r2SCANh run on CsFeMoO5 (space group Pnma) finished: maximum on-site magnetic moment = 3.63 Bohr magnetons, net magnetization = 0.00 T, energy by which FM order is favored over the best competing order = -271 meV per magnetic atom
DFT-PBEsol run on K2BaTe2 (space group P-3m1), compare: mixture finished: V0 (PBEsol) = 42.09 Å3/atom, E_f (PBEsol) = -1.271 eV per atom
DFT-HSE06 run on Ba4CoS5 (space group P21/m) finished: maximum on-site magnetic moment = 2.48 Bohr magnetons, net magnetization = 0.00 T, energy by which FM order is favored over the best competing order = -97 meV per magnetic atom
DFT-HSE06 run on SiS (space group Cmcm) finished: calculated electronic band gap = 0.7 eV